First-principles data

Crystal  Symmetry  Functional  Volume [Å³/atom]
AgCd₂(BO₃)₂  #2  r2SCAN meta-GGA  11.8
PbZnIn₂O₆  #146  r2SCAN meta-GGA  12.6
Ca₇Ag₃N₂  #65  r2SCAN meta-GGA  23.5
ordered Ra₂CuO₂I₀.₅Br₀.₅  #10  r²SCAN+rVV10  28.8